- monoclinic La3ScZrN5 (space group P2/m, monoclinic): r2SCAN volume per atom 15.4 Å³/atom
- cubic HfRuTe (space group F-43m, cubic), (111) slab: r2SCAN+rVV10 (remark: may be polar) surface energy 1.84 J m⁻²
- orthorhombic Er2AgO4 (space group Cmce, orthorhombic): r2SCAN (remark: 4f levels left out) calculated direct gap E_g^dir 0.39 eV
- orthorhombic Ba3Y2O6 (space group Cmce, orthorhombic): r2SCAN bulk modulus K 66 GPa
- tetragonal LaNi2GeSb (space group P4/nmm, tetragonal): r2SCAN volume per atom 18.6 Å³/atom
- SnGe2Si2 (space group C2/m): r2SCAN+rVV10 heat of formation 0.07 eV per atom
- MgNbO3 (space group R3c): r2SCAN density ρ 4.95 g/cm^3, E_hull (compound itself excluded from the hull) 127 meV per atom, cohesive energy of the solid 6.12 eV per atom, N(E_F) 0.16 per eV per atom
- tetragonal LiMg2AlTe4 (space group I-42m, tetragonal): HSE06 calculated band gap 3.35 eV